Calculated properties

crystal  symmetry  method  ω_p [eV]  root-mean-square Fermi velocity [×10⁵ m/s]  ρλ [×10⁻¹⁶ Ω m²]  smallest principal plasma frequency [eV]  largest principal value of ω_p [eV]  product of resistivity and electron mean free path along the most favourable axis [×10⁻¹⁶ Ω m²]
Ag₃Zn₂  C2/m, no. 12  r2SCAN  8.56  13.8  9.56  7.68  9.36  8.40
Ni₅GeB  P4/mmm, no. 123  r2SCAN  3.68  2.71  11.2  3.53  3.96  10.0
Y₃Pd₂Si₄  C2/m, no. 12  r2SCAN  3.34  4.76  22.5  2.35  3.96  16.9
RhPt₃In₂  Pmc2₁, no. 26  r2SCAN  3.08  3.17  19.8  2.46  3.89  14.4
LaAgSi₂  P2₁/m, no. 11  r2SCAN  2.79  4.34  30.1  1.88  3.80  17.7
MnCoP2  Pmn21  r2SCAN  2.15  1.76  20.8  0.97  3.25  10.0
Ba₃Ag₄Sn₄  Immm, no. 71  r2SCAN  3.32  5.20  23.9  2.84  3.69  20.0
Ca₈Zn₂In  Imm2, no. 44  r2SCAN  1.78  2.55  44.8  1.70  1.86  41.6
TiNb₃In  C2/m, no. 12  r2SCAN  2.92  2.74  17.2  2.66  3.33  13.3
Cs3Ru2As3  P21/m  r2SCAN+rVV10  1.62  2.07  41.5  0.98  2.28  22.4
Ti₅ZnBi₃  P6₃/mcm, no. 193  r2SCAN  2.20  2.70  28.7  2.12  2.24  28.0
Y₃Pd₂Ga₃Ge  P6̄2m, no. 189  r2SCAN  3.30  5.32  25.3  2.81  4.10  18.4
BaSr₄Al₉  R3̄m, no. 166  r2SCAN  3.04  4.62  26.5  1.61  3.55  20.3
VCrB₄  P6/mmm, no. 191  r2SCAN  3.51  3.39  15.0  3.15  3.68  13.8
Y3Au2  P4/mbm  r2SCAN  2.11  1.98  24.1  1.93  2.42  19.9
Sr₃Cu₆Ga₅  Immm, no. 71  r2SCAN  4.23  5.67  17.0  3.73  4.50  14.4
La₃Mg₄Ir₄  Immm, no. 71  r2SCAN  3.42  5.00  22.9  2.96  3.72  18.9
YAu4  I4/m  r2SCAN  4.83  7.41  17.5  4.78  4.86  16.7
Ca3Ni3In  Cmcm  r2SCAN  3.17  3.97  20.7  2.47  3.96  14.7
YbIrGe₃  I4mm, no. 107  r2SCAN  3.55  4.70  18.9  3.28  4.03  14.0
Zr2PtBe2  P4/mbm  r2SCAN  3.48  3.34  15.6  2.01  5.31  7.24
InSn₂Se₄  I4̄2d, no. 122  r2SCAN+rVV10  2.67  5.59  40.3  2.26  2.86  36.7
CaMn₆Ge₆  P6/mmm, no. 191  r2SCAN  3.22  3.96  21.5  2.98  3.65  20.9
CsPtUO6  Imma  r2SCAN  1.48  1.98  47.3  1.03  2.05  28.0